Simulation summary

1. orthorhombic Au2BPd3 [Immm]: r2SCAN avg. Bader vol. (Pd) 15.2 Å³, avg. Bader vol. (Au) 18.5 Å³, avg. Bader vol. (B) 5.9 Å³
2. hexagonal As4Co6Ti [P-6m2]: r2SCAN Drude plasma frequency 1.84 eV, rms band velocity at the Fermi level 2.11 ×10⁵ m/s, ρλ 34.2 ×10⁻¹⁶ Ω m², lowest plasma frequency ωp 1.34 eV, maximum plasma frequency 2.56 eV, resistivity–mean free path product along the best axis 17.8 ×10⁻¹⁶ Ω m²
3. MnPd8Cu2 [C2/m]: r2SCAN bulk modulus B0 172 GPa
4. monoclinic K2RbTe4U [P2/m]: r2SCAN+rVV10 number of electrons in occupied 4p states per Rb atom 6.0, occupied Rb 4p band centre relative to the VBM -10.62 eV, number of electrons in occupied 3p states per K atom 6.0, occupied K 3p band centre relative to the VBM -13.92 eV, number of electrons in occupied 6d states per U atom 2.6, number of electrons in occupied 5f states per U atom 2.9
5. La4SiN2 [Cmcm]: r2SCAN ε″ (interband, 0.5 eV) 31, ε″ (interband, 0.75 eV) 19, ε″ (interband, 1 eV) 14, ε″ (interband, 1.25 eV) 16, ε″ (interband, 1.5 eV) 17, ε″ (interband, 2 eV) 10
6. monoclinic Cu2Sn4Sr3 [C2/m]: r2SCAN density of states at the Fermi energy 0.46 per eV per atom
7. orthorhombic AgPdZr4 [Cmmm]: r2SCAN width of the hyperbolic frequency range 0.00 eV, average imaginary part of the interband relative permittivity (800–2500 nm) 38
8. YMg11Pt [C2/m]: r2SCAN ε″ (interband, 3 eV) 8.0, ε″ (interband, 5 eV) 2.3
9. orthorhombic AgLa4Pt3 [Pmm2]: r2SCAN Drude plasma frequency 4.47 eV, rms band velocity at the Fermi level 5.06 ×10⁵ m/s, ρλ 13.1 ×10⁻¹⁶ Ω m², lowest plasma frequency ωp 3.56 eV, maximum plasma frequency 5.30 eV, resistivity–mean free path product along the best axis 9.41 ×10⁻¹⁶ Ω m²
10. Sr2SnBiP [P21/m]: HSE06 calculated minimum direct band gap 0.96 eV, calculated E_gap with SO coupling 0.39 eV, calculated minimum vertical band gap in the presence of SOC 0.79 eV
11. orthorhombic GaRh3Y3 [Cmcm]: r2SCAN wavelength of the reflectance dip 550 nm, reflectivity at the dip wavelength 47 %
12. monoclinic F8PdTl2 [C2/m]: r2SCAN shifted to the HSE06 gap static refractive index n(0) 1.85, high-frequency relative permittivity 3.41, refractive index at 589 nm 2.01, Δn(λ → ∞) 0.225, optical birefringence at 589 nm 0.405, direct-transition absorption onset at α = 1 × 10⁴ cm⁻¹ 2.03 eV
13. ZrTi2Rh [Immm]: r2SCAN Drude plasma frequency 3.73 eV, rms band velocity at the Fermi level 3.39 ×10⁵ m/s, ρλ 12.9 ×10⁻¹⁶ Ω m², lowest plasma frequency ωp 2.50 eV, maximum plasma frequency 4.72 eV, resistivity–mean free path product along the best axis 8.36 ×10⁻¹⁶ Ω m²
14. triclinic C11H18N4O5SZn [P-1]: r2SCAN+rVV10 formation energy per atom -0.40 eV per atom
15. orthorhombic La4S2SbTe [Imma]: r2SCAN+rVV10 reflectivity at 450 nm 26 %, reflectivity at 550 nm 24 %, reflectivity at 633 nm 20 %, reflectivity at 650 nm 20 %
16. trigonal BrCa2H3 [P-3m1]: r2SCAN Br quadrupolar coupling constant CQ (absolute value) 40.8 MHz, highest ν_NQR(Br) 20.4 MHz